DFT results

α-cristobalite SiO2(101) surface with 4.9 single silanol groups per nm², C atom (in C8H19HfN2; bonded to 2 H, N and C; one of 3 alike) of the adsorbed product of the step O-Hf(NEt2)3* → O-Hf(NEt2)(NEtCHMe)* + HNEt2 (earlier: Hf(NEt2)4 binds at O-H and loses NEt2 as HNEt2), coverage 0.61 per nm²; PBEsol ΔSCF on r2SCAN+rVV10 geometries (remark: its lab check passed, but had no case like this; the product may have lower forms); C 1s BE (vs. E_vac of the adsorbate-free surface, one-point calibration to experiment): 290.62 eV